{"formula": "hydroxylated monoclinic HfO2(-111), with 2.3 terminal OH and 2.3 bridging OH per nm²", "case": "surface Hf atom (bonded to 6 O, and to O of the adsorbate; 1.6 Å below the adsorbate-free surface's top heavy atom) beside the adsorbed product of the step O-Hf(MeCp)2(OMe)* + H2O → O-Hf(MeCp)2(OH)* + MeOH (earlier: Hf(MeCp)2Me(OMe) binds at O-H and loses Me as CH4), coverage 0.76 per nm²", "xc": "r2SCAN ΔSCF on r2SCAN+rVV10 geometries", "remark": "its lab check passed, but had no case like this; the product may have lower forms; less sure for a transition metal in a compound", "binding energy offset of the hafnium 4f7/2 photoemission peak from the substrate's own peak [eV]": 0.15, "Hf 4f7/2 XPS shift due to initial-state effects, measured from the substrate's own peak [eV]": 0.06, "screening component of the substrate-referenced hafnium 4f7/2 binding-energy shift [eV]": 0.09}
{"formula": "β-Si3N4(0001) (6.0 NH2/nm², 6.0 NH/nm²)", "case": "Hf atom (bonded to 4 Cl, and to N of the surface) of intact adsorbed HfCl4, coverage 0.67 × 10¹⁴ cm⁻²", "xc": "PBEsol ΔSCF on r2SCAN+rVV10 geometries", "remark": "not checked against measurements; less sure, as electrons probably drifted into a level that the hole pulls down; less sure for a transition metal in a compound", "Hf 4f7/2 CLS relative to Hf coordinated to 4 Cl in an isolated HfCl4 molecule [eV]": -2.67}
{"formula": "OH-terminated α-cristobalite SiO2(101) bearing 4.9 single Si–OH groups per square nanometer", "case": "Hf atom (in C3H7Cl2HfO; bonded to O and 2 Cl, and to 2 O of the surface) of the adsorbed product of the step O-HfCl3* + iPrOH → O-HfCl2(OiPr)* + HCl (earlier: HfCl4 binds at O-H and loses Cl as HCl), coverage 0.61 × 10¹⁴ cm⁻²", "xc": "r2SCAN ΔSCF on r2SCAN+rVV10 geometries", "remark": "not checked against measurements; the product may have lower forms; less sure for a transition metal in a compound", "Hf 4f7/2 CLS relative to Hf coordinated to 4 Cl in an isolated HfCl4 molecule [eV]": -1.57, "Hf 4f7/2 initial-state shift vs. Hf bound to 4 Cl in HfCl4(g) [eV]": -1.01, "final-state term of ΔBE(Hf 4f7/2) vs. gas-phase HfCl4 (reference Hf bonded to 4 Cl) [eV]": -0.56}
{"formula": "amorphous InGaZnO4 with 6.9 OH groups/nm²", "case": "Hf atom (in Cl3Hf; bonded to 3 Cl, and to 2 O of the surface) of the adsorbed product of the step O-H* + HfCl4 → O-HfCl3* + HCl, coverage 0.86 × 10¹⁴ cm⁻²", "xc": "r2SCAN ΔSCF on r2SCAN+rVV10 geometries", "remark": "not checked against measurements; one small patch, and a learned potential made the glass; the surface is metastable, as it has a lower form; the product may have lower forms; less sure for a transition metal in a compound", "Hf 4f7/2 CLS relative to Hf coordinated to 4 Cl in an isolated HfCl4 molecule [eV]": -2.25, "Hf 4f7/2 initial-state shift vs. Hf bound to 4 Cl in HfCl4(g) [eV]": -1.31, "final-state term of ΔBE(Hf 4f7/2) vs. gas-phase HfCl4 (reference Hf bonded to 4 Cl) [eV]": -0.94}
{"formula": "Si(110) with a full monolayer of H, one bound to each top Si atom", "case": "Hf atom (in Cl3Hf; bonded to 3 Cl, and to Si of the surface) of the adsorbed product of the step Si-H* + HfCl4 → Si-HfCl3* + HCl, coverage 0.80 × 10¹⁴ cm⁻²", "xc": "HSE06 ΔSCF on r2SCAN+rVV10 geometries", "remark": "not checked against measurements; the product may have lower forms; less sure, as electrons probably drifted into a level that the hole pulls down; less sure for a transition metal in a compound", "Hf 4f7/2 CLS relative to Hf coordinated to 4 Cl in an isolated HfCl4 molecule [eV]": -2.53}
{"formula": "bare, unpassivated (100) TiN", "case": "Hf atom (in Cl2Hf; bonded to 2 Cl, and to N of the surface) of the adsorbed product of the step HfCl3* → HfCl2* + Cl* (earlier: HfCl4 dissociates at its bond to Cl), coverage 0.86 × 10¹⁴ cm⁻²", "xc": "PBEsol ΔSCF on r2SCAN+rVV10 geometries", "remark": "not checked against measurements; the product may have lower forms; less sure for a transition metal in a compound", "Hf 4f7/2 BE shift from Hf with 4 bonded Cl neighbors in HfCl4 vapor (WF of the adsorbate-free surface added) [eV]": -5.95}
{"formula": "AlN(10-10) slab with each top Al terminated by a single OH and each top N by a single H", "case": "Hf atom (in C6H18HfN3; bonded to 3 N, and to 2 O of the surface) of the adsorbed product of the step O-H* + Hf(NMe2)4 → O-Hf(NMe2)3* + HNMe2, coverage 1.08 × 10¹⁴ cm⁻²", "xc": "r2SCAN ΔSCF on r2SCAN+rVV10 geometries", "remark": "not checked against measurements; the surface is metastable, as it has a lower form; the product may have lower forms; less sure for a transition metal in a compound", "BE(Hf 4f7/2) − BE(Hf 4f7/2, Hf bonded to 4 N in gaseous Hf(NMe2)4) [eV]": -0.48, "initial-state part of the Hf 4f7/2 shift (relative to Hf bonded to 4 N in gaseous Hf(NMe2)4) [eV]": 0.21, "final-state (screening) part of the Hf 4f7/2 shift (relative to Hf bonded to 4 N in gaseous Hf(NMe2)4) [eV]": -0.69}
{"formula": "clean (111) surface of aluminum", "case": "Hf atom (in Cl3Hf; bonded to 3 Cl, and to 3 Al of the surface) of the adsorbed product of the step HfCl4 → HfCl3* + Cl*, coverage 0.91 × 10¹⁴ cm⁻²", "xc": "r2SCAN ΔSCF on r2SCAN+rVV10 geometries", "remark": "not checked against measurements; the product may have lower forms; less sure for a transition metal in a compound", "Hf 4f7/2 BE shift from Hf with 4 bonded Cl neighbors in HfCl4 vapor (WF of the adsorbate-free surface added) [eV]": -4.33, "initial-state Hf 4f7/2 binding energy shift (vs. Hf bound to 4 Cl in gaseous HfCl4, work function of the adsorbate-free surface added) [eV]": -1.27, "core-hole screening part of ΔEB(Hf 4f7/2) relative to Hf coordinated by 4 Cl in HfCl4(g), with the adsorbate-free work function Φ added [eV]": -3.06}